DFT results

MgO (magnesia), H-H pair (H_i–H_i), charge +1, spin 1/2, about D2h symmetry, nucleus: Mg with 6 O at 2.06 to 2.14 Å and 1 H at 2.31 Å, 2.14 Å from the atom with the most spin, mean of 4 alike
functional: DD-PBE0 on HSE06 geometries
remark: this charge is never the stable one; the isotropic part lacks core polarization
isotropic part of the ²⁵Mg hyperfine tensor: 0.99 MHz
dipolar hyperfine constant b(²⁵Mg) with A∥ = a + 2b: -0.15 MHz

4H-carborundum, Mg on the Si site (MgSi), 4H polytype, charge 0, spin 1, on the quasi-cubic site of Si, about Cs symmetry, nucleus: Mg with 4 C at 2.06 to 2.15 Å, part of the defect, 2.15 Å from the atom with the most spin
functional: DD-PBE0 on HSE06 geometries
remark: the isotropic part lacks core polarization
isotropic part of the ²⁵Mg hyperfine tensor: 7.34 MHz
dipolar hyperfine constant b(²⁵Mg) with A∥ = a + 2b: 1.63 MHz